r2SCAN+rVV10 gives the reaction N-H* + SiMe3Cl → N-SiMe3* + HCl (first ligand exchange) on beta-Si3N4 (0001) surface, 6.0 NH2/nm² + 6.0 NH/nm² (1.50 nm² slab cell) a product-state bond length of the newly formed Si–N bond of 1.72 Å. r2SCAN+rVV10 gives the reaction N-H* + SiMe3(NMe2) → N-SiMe3* + HNMe2 (first ligand exchange) on AlN(10-10) surface with every top-layer Al capped by one NH2 and every top-layer N capped by one H (0.93 nm² slab cell) a product-state bond length of the newly formed Si–N bond of 1.73 Å. r2SCAN+rVV10 gives the reaction SiH2Cl2(g) → SiH2Cl* + Cl* (dissociative adsorption; SiH2Cl goes to the N atom and Cl to the Ga atom) at two bonded surface atoms (bare Ga and bare N) on clean (10-10) surface of GaN (1.32 nm² slab cell) a product-state bond length of the newly formed Si–N bond of 1.73 Å and a product-state bond length of the newly formed Cl–Ga bond of 2.18 Å.